| Formula | Symmetry | Functional | Shear modulus μ [GPa] | Young's modulus E [GPa] | experiment |
|---|---|---|---|---|---|
| Ti9O2N8 | C2/m | r²SCAN | 162 | 398 | - |
| BaCuN | C2/c | r2SCAN+rVV10 | 23 | 62 | - |
| Sr3BiO | Pm-3m, #221 | r2SCAN+rVV10 | 24 | 62 | - |
| Ag2CdSiTe3Se | Cm, #8 | r2SCAN+rVV10 | 14 | 38 | - |
| TcSi23O48 | C2 | r²SCAN | 34 | 77 | - |
| LiMg2Hf9N12 | P-3m1, #164 | r²SCAN | 191 | 460 | - |
| LaNiGe2 | Cmcm | r²SCAN | 56 | 142 | - |
| NiIrGe2 | Pmn2_1, #31 | r²SCAN | 86 | 220 | - |
| wurtzite ZnO | P63mc | r²SCAN | 42 | 115 | shear modulus 44.2 GPa (zincite, polycrystal, 298 K, 99% dense, ultrasonic interferometry), Young's modulus 124 GPa (wurtzite) |
| HgGeSe | P2_1/m, #11 | r2SCAN+rVV10 | 11 | 30 | - |
| TiO2 | Cmcm | r2SCAN+U | 32 | 88 | TiO2 (rutile, P42/mnm): shear modulus 108.1 GPa (isotropic polycrystalline average), Young's modulus 283 GPa (ceramic) |
| Ti4B2O11 | P2/c | r²SCAN | 78 | 201 | - |